Computed values

livingstonite HgSb$_{4}$S$_{8}$; DFT-r2SCAN; enthalpy of formation: -0.28 eV/atom
orthorhombic Li$_{2}$CdGeS$_{4}$ (No. 31); optB88-vdW; enthalpy of formation: -0.94 eV/atom
ReB4 (P63/mmc); DFT-PBEsol; elastic stiffness constant C$_{33}$: 1042 GPa; elastic stiffness constant C$_{44}$: 189 GPa; elastic stiffness constant C$_{66}$: 226 GPa
orthorhombic potassium thioantimonate (K$_{3}$SbS$_{4}$) (No. 36); PBE+D3 (remark: the highest polar mode's); ν$_{TO}$(Γ): 362 cm-1